First-principles data

crystal; case; method; remark; length of the shortest titanium–silicon bond [angstrom]; max. Ti-Si bond distance [angstrom]; r(Ti_surf–F_ads) [angstrom]
bare (001) surface of C54-TiSi₂; "surface Ti atom (bonded to 8 Si, and to F of the adsorbate; 0.1 Å above the adsorbate-free surface's top heavy atom; one of 3 alike) beside reacted ClF3 (split into Cl (on Ti) and 3 × F (on Ti)), coverage 0.64 per nm²"; r2SCAN+rVV10; "the thin slab distorts; the surface is metastable, as it has a lower form; other products may be lower"; 2.61; 2.89; 1.79